Simulation summary

Crystal & Space group & Functional & Calculated band-gap energy [eV] \\
\hline
ordered InAs0.5P0.5 & P4/mmm & WC & 0.00 \\
Ag3 Ir2 & R-3m & HSE12s & 0.00 \\